Computed values

Within DFT (LDA), a perovskite cell of 8 CaTiO3 units with co-substitution of 1 Ca by La and 1 Ti by Sc (one quasi-random structure, cell and atomic positions fully optimized) (remark: not checked against measurements; the perovskite cell's tilts and polarity may come from its cation order) is found to have an E − 0.875 E(perovskite CaTiO3) − 0.125 E(perovskite LaScO3) of 30.4 meV per formula unit.